Computed values

Zr (zirconium), (0001) slab, ca. 13 Å thick, outermost zirconium exchanged for titanium; PBE; work function φ 3.9 eV
trigonal CdHgSeTe in #156, (11$\bar{2}$0) surface, 4.5 Å thick film; PBEsol; surface energy σ 0.2 J m⁻²
orthorhombic TaSbO$_5$ in #38; PBE; lattice parameter a 3.867 angstrom; lattice parameter b 3.893 angstrom; length of lattice vector c 13.15 angstrom
tetragonal ordered Si$_{0.5}$Ge$_{0.5}$C in #123; MACE-MPA-0 (machine-learned potential); enthalpy of formation 0.9 eV atom⁻¹
monoclinic Hf$_2$ZrS$_4$Te$_2$ in #12; r²SCAN+D3(BJ); mean layer spacing 6.466 angstrom
LaFeSi, (100) film, about 8 Å thick (on the ordered crystal's own axes); optB88-vdW; N(E) within ~0.2 eV of E$_F$ 1.180 states/eV per atom
Sc3AlN4 in R-3m, Hg substituting for Al, 1 in 4; PBEsol (remark: doubtful: the moment doesn't fit the electron count, so bands are partly filled on this k-mesh); theoretical energy gap between occupied and unoccupied states 0.000 eV
hexagonal HfFePb in #189; PBEsol; N(E) within ~0.4 eV of E$_F$ 0.875 states/eV per atom; spin polarization near the Fermi level -12.62 %; largest single-site spin moment (m$_{max}$) 1.644 μB
trigonal MgSiAs$_2$ (magnesium silicon arsenide) in #156; PBEsol; bulk elastic modulus 54 GPa
TiTaWN3 in P3m1, C substituting for N (next to 3 Ta and 3 W), 1 in 12; PBEsol; N(E) within ~0.4 eV of E$_F$ 0.313 states/eV per atom
B$_3$PN$_2$, ultrathin sheet; GFN1-xTB (tight binding); average in-plane Young's modulus of the sheet 198.7 N/m
monoclinic Sc$_3$B$_2$Al$_3$N$_8$ in #6; WC; m$_h$* (harmonic average over directions) 1.449 m₀